According to DFT (r2SCAN), a neutral vacancy on the N sublattice (next to 3 Ga and 1 In) in In₂Ga₄N₅As (P3) (36-atom cell) has a theoretical widest gap in the density of states around EF of 1.395 eV and a theoretical HOMO-LUMO energy gap ΔEHL of 0.000 eV. At the HISS level, the (001) surface of MgY2F8 (C2/m) (12.9 Å film) shows an ionization potential (IP) of 10.34 eV. According to DFT (r2SCAN), the (101̄0) surface of Mg₃Ag₂Ga₄Al₂ (P3̄m1) (7.6 Å film) has a density of states within about 0.2 eV of the Fermi energy of 0.377 states/eV per atom. At the DFT-PBEsol level, a substitutional Ni impurity at the Cu site in ZrCuGeAs (P4/nmm) (1 in 8) shows a substitution energy of -0.52 eV.